Calculated properties

| Crystal | Case | Method | Bond length from Ru to the ligand's alcohol O [Å] | Ru–N(amine) bond length [angstrom] | min. Ru–water bond length [angstrom] | Maximum Ru–O distance to coordinated water [angstrom] |
|---|---|---|---|---|---|---|
| [Ru(C2H6NO)(H2O)4]²⁺(aq) | octahedral, doublet, ligand bound by 1 alcohol O and 1 amine N; ligand, in any protonation state: ethanolamine | B3LYP-D4/C-PCM with no outer waters | 1.912 | 2.077 | 2.074 | 2.157 |